Calculations on CoCp(CO)2 adsorbed on chlorinated rutile TiO2(110), with 2.6 terminal Cl and 2.6 bridging Cl per nm² (associative (non-dissociative) adsorption at 0.87 nm⁻²) with r2SCAN+rVV10 yield a shortest bond from adsorbate O to surface Ti of 2.20 Å, a largest change in Co-C bond length on adsorption of 0.037 Å, a largest change in carbon-carbon bond length on adsorption of 0.025 Å and a largest change in C-O bond length on adsorption of 0.021 Å.